Computed values

[revPBE+D3] ordered Sn0.75Ge0.25O2 in Pmmm, strained +0.75% in shear between [001] and [010]: E_strain = -0.251 meV per atom, shear stress component = -0.300 GPa